Simulation summary

Within DFT (PBEsol), rhombohedral nickel oxide [R-3m] (+1% biaxial strain in the (0001) plane) is found to have a net magnetic moment μ of 0.00 Bohr magnetons per atom.